First-principles data

According to DFT (r2SCAN), N substituting for O (4-fold site) in SrPuO4 (space group R-3m) (1 in 16) (remark: doubtful) has a spin polarisation near the Fermi level of 98.74 %.
At the DFT (PBEsol) level, La_{Er} in double perovskite Cs₂NaErCl₆ (1 out of 4) shows a spin polarisation near the Fermi level of -99.08 %, a net spin moment of the cell of 9 μB and a largest spin moment on one atom of 2.842 μB.
At the AM05 level, Hg_{Au} in tetragonal intermetallic Pd₂NiAu (space group P4/mmm) (1 out of 8) (remark: doubtful: the average over energy may be far from the value at the Fermi level itself, and can even change the other way) shows a spin polarisation near the Fermi level of -50.50 %.
According to DFT (PBEsol), the (1 1 0) surface plane of cubic intermetallic FeRhPdZn (space group F-43m) (8.4 Å thick film) (remark: doubtful) has a spin polarisation near the Fermi level of -62.60 %.
At the DFT (r2SCAN) level, Ni_{Rh} in tetragonal intermetallic Rh₂Pd (space group I4/mmm) (1 out of 18) shows a spin polarisation near the Fermi level of 5.27 %, a net spin moment of the cell of 12.39 μB and a largest spin moment on one atom of 1.121 μB.
According to DFT (PBEsol), orthorhombic InNiO₃ (indium nickel oxide) (space group Pnma) has a spin polarisation near the Fermi level of 6.19 % and a largest spin moment on one atom of 0.531 μB.
According to DFT (r2SCAN), tetragonal intermetallic ScPdNi₂ (space group P4/mmm) (remark: doubtful: the average over energy may be far from the value at the Fermi level itself, and can even change the other way) has a spin polarisation near the Fermi level of -58.91 %.
At the DFT (r2SCAN) level, neutral V_{Au} in rhombohedral intermetallic Ta₂Co₃Au₂ (space group R-3m) (calculated in a cell of 28 atoms) (remark: doubtful) shows a spin polarisation near the Fermi level of -2.28 %, a net spin moment of the cell of 6.917 μB and a largest spin moment on one atom of 1.650 μB.
At the DFT (r2SCAN) level, Fe2SnBiO6 (space group R3) (remark: not the ground state) shows a spin polarisation near the Fermi level of -100 % and a largest spin moment on one atom of 3.856 μB.
According to hybrid DFT (HSE06), a sheet of Co2Te2ClBr (space group Pmm2) (2 layers) (remark: doubtful) has a spin polarisation near the Fermi level of 4.77 %.
According to DFT (PBEsol), the (0 0 1) surface plane of orthorhombic PrNiGe₂ (praseodymium nickel germanide) (space group Cmcm) (4.2 Å thick film) has a spin polarisation near the Fermi level of 60.02 % and a largest spin moment on one atom of 2.045 μB.
According to DFT (PBEsol), a slab cut parallel to the (100) plane of EuZnSbF (≈8 Å thick, Sb → Bi substitution at the outermost Sb sites) has a spin polarisation near the Fermi level of 89.24 % and a largest spin moment on one atom of 6.728 μB.